Calculated properties

Calculations on TiSiO₄ (titanium orthosilicate) [F4̄3m, #216] (in the unit cell of HfSiO₄) with PBEsol yield a ⟨d_NN⟩ of 1.714 Å and a Ti-site bond length averaged over the 4 nearest neighbours of 1.868 Å.
With PBEsol, we obtain for 8H-ZnS [P63mc] (-1% biaxial strain in the (0001) plane) a hole effective mass m_h* harmonically averaged over directions of 0.412 m0, a strain energy of 2.134 meV per atom and a mean biaxial stress (tension positive) of -1.626 GPa. As measured, unstrained ZnS (phase not stated) has a hole mass of 0.58 m_e (300 K, zincblende and wurtzite not distinguished).
With PBEsol, we obtain for GeBiSbTe₄ [R3m, #160] (+2% biaxial strain parallel to (0001), zero out-of-plane strain) a strain energy of 7.366 meV per atom and a mean biaxial stress (tension positive) of 1.959 GPa.
With PBEsol, we obtain for ZrTi₂N₃ [P3̄m1, #164] an average DOS within approximately ±0.2 eV of the Fermi level of 0.355 states/eV per atom.